Calculated properties

| Compound | Symmetry | Case | Theory | Remark | Result |
|---|---|---|---|---|---|
| CdO(0001) surface | P63/m | thickness t = 5.6 Å | r2SCAN | - | conduction band minimum below the vacuum level 4.37 eV |
| monoclinic ZrO2 | P21/c | molybdenum replacing zirconium (Mo_Zr), substituted fraction x = 1/8 | HSE06 | doubtful: it includes the strain energy of another functional's geometry | substitution energy E_sub 5.61 eV |